DFT results

Mg₄N₂S [Cmcm, orthorhombic] / r2SCAN / energy above the ground-state hull 103 meV per atom / E_coh 3.80 eV/atom / mass density 2.82 g cm⁻³
K₃MgNp₂O₉ [P3m1, trigonal] / r²SCAN+U / energy above the ground-state hull 64 meV per atom / mass density 5.87 g cm⁻³